[harmonic transition-state theory on r2SCAN+rVV10//rev-vdW-DF2] SiBr2CH3* dissociation into CH3* and SiBr2* on Mo(110) (remark: the same calculation in rev-vdW-DF2 missed its lab check on barriers; the path may rise further; only an estimate, as no saddle converged; further bonds break past the saddle): log10 of the forward rate constant in s⁻¹ (200 °C) = 10.9, log10 of the forward rate constant in s⁻¹ (300 °C) = 11.1, log10 of the forward rate constant in s⁻¹ (400 °C) = 11.3, log10 of the backward rate constant in s⁻¹ (300 °C, per site at unit coverages) = -3.5
[r2SCAN+rVV10] amorphous SiO2 with a surface OH density of 4.1 nm⁻², band of the antisymmetric Si-O stretch of O bonded to two Si (one mode per cell) at the reacting site before the step O-SiHCl2* + H2O → O-SiHCl(OH)* + HCl (earlier: SiHCl3 binds at O-H and loses Cl as HCl), 1.5 nm² supercell (remark: one small patch, and a learned potential made the glass): mean length of the stretching bonds = 1.612 Å, Cartesian force constant between the bond's two atoms (along the bond) = 27.6 eV/Å², share of the named motion in the band = 73 %
[scalar-relativistic PBE0] neutral He atom interacting with a neutral I atom in vacuum, lowest state found, E(AB) − E(A) − E(B) (remark: not checked against measurements): interaction energy (0.35 Å apart) = 641.4 eV, interaction energy (0.4 Å apart) = 461.5 eV, interaction energy (0.45 Å apart) = 343.6 eV, interaction energy (0.5 Å apart) = 262.4 eV, interaction energy (0.6 Å apart) = 159.9 eV, interaction energy (0.7 Å apart) = 99.50 eV
[r2SCAN with spin–orbit coupling] hexagonal AlB2 in P6/mmm (remark: not checked against measurements): ballistic conductance per area (across the (0001) plane) = 1.02 ×10¹⁵ S/m², ballistic conductance per area (across the (10-10) plane) = 0.744 ×10¹⁵ S/m², ballistic conductance per area (across the (11-20) plane) = 0.708 ×10¹⁵ S/m², ballistic conductance per area (across the (10-11) plane) = 0.823 ×10¹⁵ S/m², ballistic conductance per area (mean over all planes) = 0.819 ×10¹⁵ S/m²
[HSE06] 4H-SiC, B–N defect pair (BC–NC), ground-state structure at each charge state q (remark: not checked against measurements): relaxation volume (charge +1, Fermi level at the valence band top) = 1.9 Å³, relaxation volume (charge +1, Fermi level at the conduction band bottom) = 2.3 Å³, slope of the formation energy with tensile biaxial strain in the (001) plane (charge +1, Fermi level at the valence band top) = -50 meV/%, slope of the formation energy with tensile strain under uniaxial stress along [100] (charge +1, Fermi level at the valence band top, minimum over orientations) = -50 meV/%, slope of the formation energy with tensile strain under uniaxial stress along [100] (charge +1, Fermi level at the valence band top, maximum over orientations) = 40 meV/%
[r2SCAN] melt-quenched amorphous InGaZnO4 (quench rate 3 K/ps), O atom (bonded to 2 In and 1 Ga; to 2 In and 2 Ga without the defect; 3.22 Å from the defect) at an O vacancy (charge 0; the missing O was bonded to 1 In, 1 Ga and 2 Zn; nearest metals Zn at 1.4 Å, Zn at 1.7 Å, In at 2.3 Å, Ga at 2.7 Å and Ga at 3.1 Å) (remark: not checked against measurements; a learned potential made the glass; includes a lasting rearrangement of the glass; with the core hole its sign may differ): initial-state O 1s binding-energy shift (relative to its element's mean in the defect-free film) = -0.43 eV, initial-state O 1s binding-energy shift (relative to the same atom without the defect) = -0.17 eV
[a mean-field microkinetic model on r2SCAN+rVV10//rev-vdW-DF2 (worse than guessing on published processes)] thermal-mode ALD of Mo3Si, step 1 MoI4, step 2 Si2H6, on the Si-terminated Mo3Si(110) growth surface, doses: 10 Pa for 2 s then 100 Pa for 10 s, with 5 s purges (remark: this model missed its lab check; growth from the precursor alone may be false; some by-products' volatility is assumed; no growth of Mo3Si; that may be false, as this functional puts deposition too far uphill): net Mo growth per cycle (100 °C) = 0.018 atoms/nm², net Si growth per cycle (100 °C) = 0.036 atoms/nm²
[r2SCAN+rVV10] wurtzite ZnO with Ca on 33.3% of the cation sites, stress-free, one quasi-random Zn32Ca16O48 cell: volume per cation site = 26.37 Å³, c/a ratio = 1.514, mean internal parameter u = 0.4009